Simulation summary

Within r²SCAN, ZrNbW2Ge2 in No. 99 is found to have a ΔEf of -0.31 eV per atom.